Computed values

| formula | system | method | remark | result |
|---|---|---|---|---|
| N occupying the oxygen site in underdense a-InGaZnO$_4$ (ρ = 5.24 g cm⁻³) | at an O site with original bond lengths of 1.82 and 1.89 Å (Ga–O) and 2.03 Å (Zn–O) | r²SCAN | a learned potential made the glass; not checked against measurements, and a related check on crystals missed; a single hole may be bound too weakly; one site in one model | (0/-) level's depth below the conduction band minimum 0.51 eV; (0/-) level relative to the valence band maximum 0.73 eV |
| dissociative ionization of gaseous Ti(OH) by electron impact yielding Ti⁺ + OH + 2 e⁻ | - | ωB97M-V//ωB97X-D3(BJ) | not checked against measurements; unsure, as CCSD(T) disagrees; a ground state's spin is unsure | thermochemical threshold at 0 K 10.97 eV |
| rutile TiO2 with 1 Er for Ti and 1 interstitial H in 8 formula units | lowest arrangement found, stress-free, space group P1 | GGA-PBEsol | not checked against measurements | frequency of the lowest optical mode at Γ in the 25-atom cell without LO-TO splitting 46 cm^-1; maximum zone-center optical frequency ω$_{max}$ for the 25-atom cell excluding LO-TO splitting 3289 cm^-1 |
| β-silicon nitride | Ge on the N site ($\mathrm{Ge_{N}}$), 3-fold Si-coordinated N site, mean distance 1.73 Å, total magnetic moment 1 μB for q = +2 and 0 μB for q = +1 | DD-r2SCAN | one charge is never the lowest (negative U); such values missed their lab check | reorganization energy in charge state +2, from the optimized geometry of charge state +1 0.79 eV; S$_{HR}$ in charge state +2, from the geometry of charge state +1 13; ħΩ (charge +2, +2/+1 configuration coordinate) 53 meV; reorganization energy in charge state +1, from the optimized geometry of charge state +2 0.96 eV; S$_{HR}$ in charge state +1, from the geometry of charge state +2 14; ħΩ (charge +1, +2/+1 configuration coordinate) 63 meV |
| amorphous Ga$_2$O$_3$ (a-Ga$_2$O$_3$) | O atom (bonded to 3 Ga; 3.58 Å from the defect) at an O vacancy (charge +2; the missing O was bonded to 3 Ga; nearest metals Ga at 1.7 Å, Ga at 2.0 Å, Ga at 2.0 Å, Ga at 3.0 Å and Ga at 3.5 Å) | LAK on r2SCAN geometries | such values missed their lab check; a learned potential made the glass; includes a lasting rearrangement of the glass | C_Q(¹⁷O) 4.16 MHz |
| bare W(110) | reaction Mo(PhEt)2 → C16H19Mo* + H* (by C-H scission; Mo(PhEt)2 = bis(ethylbenzene)molybdenum) at a full inhibitor layer of butanethiol (bound by BuSH → C4H9* + S* + ½ H2; 2.7 per nm²), less one molecule per cell,, 1.48 nm² cell | optB88-vdW//r2SCAN+rVV10 | not checked against measurements; a structure isn't fully relaxed | saddle-point energy relative to the isolated reactants -0.88 eV; ΔE$_{TS}$ = E$_{TS}$(with inhibitor) − E$_{TS}$(without inhibitor), best site on each surface 2.01 eV; ΔE$_r$ for forming the adsorbed products from the non-interacting reactants -1.78 eV |
| the aqueous half-reaction [CrO2F2(OH)]⁻ + H2O + 3 H⁺ + 3 e⁻ ⇌ [CrF2(OH)2(H2O)2]⁻ | - | r2SCAN-D4/SMD//B3LYP-D4 with 12 explicit outer waters | the method's mean absolute error on like measurements is 0.30 V | standard-state reduction potential referenced to SHE 1.16 V |
| the gas-phase dissociative ionization e⁻ + AlH3(NH3) → AlH2(NH3) + H⁺ + 2 e⁻ | - | ωB97M-V//ωB97X-D3(BJ) | not checked against measurements | thermochemical threshold at 0 K 17.28 eV |